compound; symmetry; theory; result
gamma2-Al₈Mn₅; R3m; r2SCAN; "magnetic polarization J 0.23 T; spin polarization ratio at the Fermi level -19 %"
Ge₂LaY; Amm2; r2SCAN; "magnetic polarization J 0.027 T; spin polarization ratio at the Fermi level 3 %"
C14 MgCo2; P63/mmc; r2SCAN; "magnetic polarization J 0.94 T; spin polarization ratio at the Fermi level -61 %"
IrSi₆₄; P4̄3m; r2SCAN; "magnetic polarization J 0.008 T; spin polarization ratio at the Fermi level -73 %"
Fe₃GeHf₂; R3̄m; r2SCAN; "magnetic polarization J 0.59 T; spin polarization ratio at the Fermi level 8 %"
Br₆MgRbTi; C2/c; r2SCAN+U+rVV10; magnetic polarization J 0.039 T
CaCs₂O₁₂Pu₃; P1̄; r2SCAN+U; magnetic polarization J 0.069 T
Mn₆V₅W; Cmmm; r2SCAN; "magnetic polarization J 0.16 T; spin polarization ratio at the Fermi level 12 %"
Na₆NiO₄; Cc; r2SCAN+U; magnetic polarization J 0.16 T
CrFeMgO₄; P4₁22; r2SCAN+U; magnetic polarization J 0.31 T
Au₃Pd₁₂Ti; P4/mmm; r2SCAN; "magnetic polarization J 0.038 T; spin polarization ratio at the Fermi level -12 %"
Al₉Fe₃Mg; C2/m; r2SCAN; "magnetic polarization J 0.29 T; spin polarization ratio at the Fermi level -26 %"
Sc5PdIn4; P4/mmm; r2SCAN; "magnetic polarization J 0.017 T; spin polarization ratio at the Fermi level 3 %"
K₂Np₂S₆U; C2/m; r2SCAN+rVV10; magnetic polarization J 0.073 T
MgNiTi(PO4)3; R3c; r2SCAN+U; "magnetic polarization J 0.055 T; spin polarization ratio at the Fermi level 100 %"
Co₄MnS₈; C2/m; r2SCAN; "magnetic polarization J 0.19 T; spin polarization ratio at the Fermi level 26 %"